Calculated properties

Fe₆B₂Ge [Immm], carbon substitutional on boron (next to 1 B and 8 Fe), 1 out of 8 by DFT-HSE06 -> D(E) averaged from about 0.4 eV below to about 0.4 eV above E_F 0.271 states/eV per atom, spin polarization near the Fermi level -20.67 %, M_tot per cell 67.97 μB, maximum local spin moment 3.089 μB
Ti₅Mo₃ [Pmm2], neutral interstitial boron, simulation box of 32 atoms by vdW-DF3-opt1 -> D(E) averaged from about 0.4 eV below to about 0.4 eV above E_F 1.328 states/eV per atom